Simulation summary

r2SCAN predicts that neutral V_{Ni} in Ru2CoNi2Al5 intermetallic [P4/mmm, No. 123] (40-atom cell, chemical potentials of the pure elements) has a formation energy of 1.60 eV.
r2SCAN+D3(BJ) gives neutral Vac_{S} (site 4 of 4) in CsVP2S7 [C2, No. 5] (33-atom cell, chemical potentials of the pure elements) (remark: doubtful: it includes the strain energy of another functional's geometry) a formation energy of 1.57 eV.
LDA predicts that neutral O_{i} in ordered Cd0.5Zn0.5S [Pmm2, No. 25] (24-atom cell, chemical potentials of the pure elements) (remark: doubtful: it includes the strain energy of another functional's geometry) has a formation energy of -0.42 eV.
HSE06 gives a neutral Ti vacancy in Ti2GeN [R-3m] (28-atom cell, from the pure elements) (remark: doubtful: it includes the strain energy of another functional's geometry) a formation energy of 1.76 eV.